When the hexagonal HfRuGa(10-10) surface [No. 189] (6.1 Å film) is calculated with AM05, the calculated band-gap energy is 0.0 eV. When a 2D slab of monoclinic Ge2SnF8 [No. 12] (3 layers) is calculated with DFT-LDA, the calculated minimum direct energy gap is 3.265 eV. When the monoclinic Ba2GeNAs(010) surface [No. 11] (8.4 Å film) is calculated with HSE12, the calculated band-gap energy is 1.0 eV. We ran MS1 on tantalum substituting for scandium (TaSc) in rhombohedral MgLaSc2Pd4 [No. 166] (1 in 8) (remark: doubtful: it includes the strain energy of another functional's geometry) and found that its substitution energy is 1.8 eV. We ran HSE06 hybrid DFT on Be substituting for B in AgBGeO4 [I-4] (1 in 4) and found that its calculated largest gap near EF is 2.989 eV, its calculated electronic gap between occupied and empty levels is 0.000 eV, its net magnetic moment of the simulation cell (spin only) is 1 μ_B and its largest on-site spin moment is 0.136 μ_B. When the tetragonal Ti5WMn4(110) surface [No. 123] (6.3 Å film) is calculated with r2SCAN meta-GGA (remark: doubtful), the density of states within about 0.2 eV of the Fermi energy is 0.975 states/eV per atom, the degree of spin polarisation around EF is -19.81 % and the largest on-site spin moment is 3.255 μ_B. We ran DFT (PBEsol) on the orthorhombic TiNb2Ru6Al3(001) surface [No. 71] (12.9 Å film) and found that its work function φ is 4.6 eV. When tin substituting for hafnium (SnHf) in trigonal HfTa5N6 [No. 164] (1 in 4) is calculated with DFT (PBEsol), the density of states within about 0.4 eV of the Fermi energy is 0.308 states/eV per atom. When chalcostibite CuSbS2 [No. 62] is calculated with DFT-LDA, the hole effective mass (harmonic mean over directions) is 3.126 mₑ. When silver substituting for rhodium (AgRh) in hexagonal YRh2Zn3 [No. 191] (1 in 12) is calculated with DFT-LDA, the density of states within about 0.4 eV of the Fermi energy is 0.594 states/eV per atom. We ran HISS+SOC on a (11-20) surface slab of BaCdOS (about 8 Å thick (on the ordered crystal's own axes)) and found that its E_vac − E_CBM is 1.9 eV. When the rhombohedral GaAl3BAs5(11-20) surface [No. 160] (7.8 Å film) is calculated with r2SCAN meta-GGA, the γ_surf is 0.7 J/m². When the (11-20) surface of MnPtGe [P-6m2] (6.4 Å film) is calculated with MS-B86bl, the density of states within about 0.2 eV of the Fermi energy is 0.428 states/eV per atom, the degree of spin polarisation around EF is 0.95 % and the largest on-site spin moment is 4.012 μ_B. We ran DFT (PBEsol) on tetragonal MnCo5 [No. 123] (remark: doubtful) and found that its cell parameter a is 2.436 angstrom, its unit-cell parameter c is 10.38 angstrom, its density is 9.425 g/cm³, its average nearest-neighbor distance is 2.431 angstrom and its minimum distance between any two atoms is 2.426 angstrom. We ran HSE06 hybrid DFT on the rhombohedral Cu6Al(11-20) surface [No. 166] (3.9 Å film) and found that its work function φ is 4.5 eV. We ran DFT (PBEsol) on yttrium substituting for scandium (YSc) (11-fold site) in trigonal Sc6RuTe2 [No. 157] (1 in 18) and found that its substitution energy is -0.1 eV.